harmonic transition-state theory on r²SCAN+rVV10//rev-vdW-DF2 run on the reaction SiHBr2* → SiHBr* + Br* on Si-terminated tetragonal WSi2(112) (remark: the same calculation in rev-vdW-DF2 missed its lab check on barriers; no saddle, as the path falls straight to the products) finished: log10 k_f(200 °C) in s⁻¹ = 11.1, log10 k_f(300 °C) in s⁻¹ = 11.3, log10 k_f(400 °C) in s⁻¹ = 11.4